Computed values

According to full matrix elements in PBEsol, on HSE06's bands, Cu2ZnSiSe4 (space group I-42m) (carriers: electrons) has a mobility of electrons from a full-matrix-element calculation of 1400 cm² V⁻¹ s⁻¹. At the full matrix elements in PBEsol, on HSE06's bands level, GeSi7C8 (space group C2) shows a mobility of electrons from a full-matrix-element calculation of 2000 cm² V⁻¹ s⁻¹ and a mobility of holes computed using the full matrix elements of 250 cm² V⁻¹ s⁻¹.